LAK on r2SCAN geometries run on amorphous InGaZnO4 of low density (5.24 g/cm³), Ga atom (bonded to 4 O; 3.37 Å from the defect) at an O vacancy holding one H (charge -1; as H on metal; the missing O was bonded to 2 In and 2 Zn; nearest metals Zn at 2.1 Å, In at 2.2 Å, In at 2.3 Å, Zn at 2.3 Å and Ga at 3.4 Å) (remark: such values missed their lab check; a learned potential made the glass; it may ionize in a larger cell; metals trap two of the electrons, and in HSE06 such forms are almost never as stable as charge +1) finished: C_Q (e²qQ/h) of ⁷¹Ga = 17.1 MHz